DFT results

Crystal, Symmetry, Functional, Result
Er5P4S, I4/m, r2SCAN, elongation of the equilibrium shape 1; flatness of the equilibrium shape 1.006; mean surface energy of the equilibrium shape 0.84 J/m²; formation energy of a 5 nm particle -1.842 eV per atom; sphericity of the equilibrium shape 0.81
Ba3Zr2O7, I4/mmm, r²SCAN+rVV10, elongation of the equilibrium shape 1; flatness of the equilibrium shape 1.532; share of the equilibrium shape on its main form of face 43 %; mean surface energy of the equilibrium shape 1.03 J/m²; formation energy of a 5 nm particle -3.397 eV per atom; sphericity of the equilibrium shape 0.85
Pb4ZrTi3O12, I4mm, r2SCAN, elongation of the equilibrium shape 1; share of the equilibrium shape on its main form of face 37 %; mean surface energy of the equilibrium shape 0.803 J/m²; formation energy of a 5 nm particle -2.483 eV per atom
InAsS, P21/m, r²SCAN+rVV10, elongation of the equilibrium shape 1.59; flatness of the equilibrium shape 1.16; mean surface energy of the equilibrium shape 0.549 J/m²; formation energy of a 5 nm particle -0.362 eV per atom; sphericity of the equilibrium shape 0.90
Lu3InO, Pm-3m, r2SCAN, elongation of the equilibrium shape 1; flatness of the equilibrium shape 1; share of the equilibrium shape on its main form of face 59 %; mean surface energy of the equilibrium shape 0.972 J/m²; formation energy of a 5 nm particle -1.290 eV per atom; sphericity of the equilibrium shape 0.93
Ti5NbC5, C2/m, r2SCAN, elongation of the equilibrium shape 1.07; flatness of the equilibrium shape 1.08; share of the equilibrium shape on its main form of face 36 %; mean surface energy of the equilibrium shape 1.87 J/m²; formation energy of a 5 nm particle -0.709 eV per atom; sphericity of the equilibrium shape 0.80
TiMoN2, Pmmn, r2SCAN, elongation of the equilibrium shape 1.26; flatness of the equilibrium shape 1.04; mean surface energy of the equilibrium shape 2.31 J/m²; formation energy of a 5 nm particle -1.014 eV per atom; sphericity of the equilibrium shape 0.932
Hf4TlC3, P63/mmc, r2SCAN, elongation of the equilibrium shape 1; flatness of the equilibrium shape 1.06; share of the equilibrium shape on its main form of face 42 %; mean surface energy of the equilibrium shape 2.078 J/m²; formation energy of a 5 nm particle -0.664 eV per atom; sphericity of the equilibrium shape 0.90